{"formula": "CHfW", "case": "(11-20) surface slab, approximately 8 Å thick, with V on the outermost Hf sites", "xc": "LDA", "remark": "doubtful", "WF [eV]": 4.15}
{"formula": "AlCo2Ga", "sg": "P4/mmm", "case": "(110)-oriented surface, d_slab = 6.1 Å", "xc": "LDA", "WF [eV]": 5.04}